Computed values

CdZn2In2O6 (R3m, no. 160) by rSCAN (remark: doubtful: it includes the strain energy of another functional's geometry) → formation energy -1.60 eV/atom